Calculations on the Ge_Si defect in quartz (SiO2) (P3_221, #154) (total magnetic moment 0 μB for q = 0 and 1 μB for q = -1) with HISS (remark: the same atoms are lower as another defect; such values missed their lab check) yield a relaxation energy in charge state 0, from the equilibrium geometry of charge state -1 of 3.03 eV. Calculations on the Sr_Hf defect in baddeleyite-type HfO2 (spin magnetic moments of 1 and 0 μB in charge states +1 and 0, respectively, metastable in charge state 0) with DD-r2SCAN (remark: from an extrapolated curve; such values missed their lab check) yield a relaxation energy in charge state +1, from the equilibrium geometry of charge state 0 of 1.27 eV and a Huang–Rhys factor for lattice relaxation after the charge-state change 0 → +1, evaluated in charge state +1 of 36. Calculations on the Mg_Si defect in c-Si (total magnetic moment 1 μB for q = -1 and 0 μB for q = -2) with HISS (remark: such values missed their lab check) yield a relaxation energy in charge state -1, from the equilibrium geometry of charge state -2 of 0.19 eV, a Huang–Rhys factor for lattice relaxation after the charge-state change -2 → -1, evaluated in charge state -1 of 6.5, a ħω_eff, charge state q = -1, along the -1/-2 configuration coordinate of 28 meV, a relaxation energy in charge state -2, from the equilibrium geometry of charge state -1 of 0.20 eV, a Huang–Rhys factor for lattice relaxation after the charge-state change -1 → -2, evaluated in charge state -2 of 6.1 and a ħω_eff, charge state q = -2, along the -1/-2 configuration coordinate of 32 meV. With HSE06 hybrid DFT, we obtain for a vacancy of Ga next to interstitial H in wurtzite GaN (P63mc) (net spin 1 μB at charge -1 and 0 μB at charge -2) (remark: such values missed their lab check) a relaxation energy in charge state -1, from the equilibrium geometry of charge state -2 of 0.55 eV, a Huang–Rhys factor for lattice relaxation after the charge-state change -2 → -1, evaluated in charge state -1 of 13, a ħω_eff, charge state q = -1, along the -1/-2 configuration coordinate of 35 meV, a relaxation energy in charge state -2, from the equilibrium geometry of charge state -1 of 0.66 eV, a Huang–Rhys factor for lattice relaxation after the charge-state change -1 → -2, evaluated in charge state -2 of 15 and a ħω_eff, charge state q = -2, along the -1/-2 configuration coordinate of 38 meV.